## adsorbed Si2Cl6 on rutile TiO2(110) after chlorination to 2.6 terminal plus 2.6 bridging Cl per nm², coverage 0.87 per nm², intact
r2SCAN+rVV10 results
surface distortion energy: 0.01 eV
molecular deformation energy on adsorption: 0.02 eV
interaction energy of the deformed adsorbate and surface: -0.69 eV
adsorption energy contribution from nonlocal vdW correlation: -0.50 eV

## an S vacancy with added H near the interface of amorphous SiO2 on monolayer MoS2, 1.5 Å into the monolayer MoS2 from interface 1
HSE06+D3(BJ) results
remark: one site in one model; not checked against measurements
passivation energy relative to molecular H2, E_F at mid-gap of single-layer MoS2, negative when exothermic: -0.54 eV

## amorphous indium gallium zinc oxide with an atomic ratio of In:Ga:Zn = 1:4:1, O atom (bonded to 2 Ga and 1 Zn; 3.66 Å from the defect) at interstitial H (charge +1; as a hydroxyl; nearest metals Ga at 2.3 Å, Ga at 2.4 Å, Zn at 2.5 Å, Zn at 2.6 Å and Ga at 3.1 Å)
LAK on r2SCAN geometries results
remark: such values missed their lab check; a learned potential made the glass
nuclear quadrupole coupling constant C_Q of ¹⁷O: 5.82 MHz

## ordered Ga0.875Al0.125As in F-43m, no. 216, interstitial tantalum atom, an ordered alloy
r2SCAN results
remark: the spin is unsure; a lower state may be missing
no. of unpaired e⁻ (charge +2): 3
no. of unpaired e⁻ (charge +1): 2
no. of unpaired e⁻ (charge 0): 1
local magnetic moment on the Ta atom in charge state +2, within its PAW sphere: 1.45 μB
local magnetic moment on the Ta atom in charge state +1, within its PAW sphere: 0.98 μB
local magnetic moment on the Ta atom in charge state 0, within its PAW sphere: 0.52 μB